DFT results

Calculations on manganese at the cobalt position in CaCoSb$_{2}$ in #129 (1-in-8 replacement) with r²SCAN yield a unit-cell parameter a of 4.335 Å, a c-axis length of 10.18 Å, a ⟨d$_{NN}$⟩ (dopant site, 4-fold coordination) of 2.674 Å and a relative change in mean atomic volume of 1.847 %.
When undoped HgSe (F-43m) is measured, the band gap is 0.0 eV (zero-gap material). Calculations on silicon at the mercury position in cinnabar-type HgSe (1-in-12 replacement) with sX-LDA yield a theoretical maximum gap around the Fermi energy of 0.229 eV and a theoretical highest occupied to lowest unoccupied eigenvalue gap of 0.229 eV.
Calculations on Li$_{8}$Be$_{4}$Sn$_{3}$Ge in #215 with MACE-MPA-0 (machine-learned potential) yield a G$_{VRH}$ of 37.16 GPa, an E$_{Hill}$ of 89.15 GPa, a maximum zone-centre vibrational frequency of the computational cell of 418.6 cm-1, an energy of mixing ΔE$_{mix}$ (reference states: Li$_{2}$BeSn and Li$_{2}$BeGe, both in space group F$\bar{4}$3m) of 3.148 meV/atom, a Poisson's ratio (Hill) of 0.200 and a longitudinal wave speed c$_{L}$ in a polycrystal of 5.051 km/s.
With SOGGA, we obtain for Pd substituting for Ni in MoNiAl10 in R-3 (1 in 4) a substitution energy E$_{sub}$ of -0.68 eV.
Calculations on Mn substituting for Ti in Ti2In5 in P4/mbm (1 in 8) with r2SCAN+rVV10 (remark: doubtful: the cells may be in different spin or electronic states, so their differences needn't come from the stated change) yield a substitution energy E$_{sub}$ of 0.53 eV.
Calculations on the (110) facet of Cs$_{2}$TiF$_{6}$ in #225 (12.7-Å-thick slab) with r2SCAN+D3(BJ)-ATM+SOC yield an ionization potential (IP) of 8.68 eV.
Calculations on gold at the platinum position in Hf$_{6}$PtGe$_{2}$ in #157 (1-in-6 replacement) with r²SCAN yield a unit-cell parameter a of 7.544 Å, a c-axis length of 3.596 Å, a ⟨d$_{NN}$⟩ (dopant site, 6-fold coordination) of 2.721 Å and a relative change in mean atomic volume of 0.211 %.
Calculations on scandium at the molybdenum position (5-fold site) in TlMo$_{2}$O$_{2}$Cl$_{7}$ in #2 (1-in-8 replacement) with HSE06 yield a theoretical maximum gap around the Fermi energy of 1.075 eV, a theoretical highest occupied to lowest unoccupied eigenvalue gap of 0.107 eV and a total magnetization of the cell of 5 μB.